Formula  Space group  Method  Computed energy gap [eV]  measured
BaPb2Te3  P-3m1  GGA-PBEsol  1.2  -
tetragonal diniobium nitride  P4_2/mnm, No. 136  HSE  0.0  Nb2N (hexagonal, P63/mmc): band gap = 0 eV (a metal, no gap)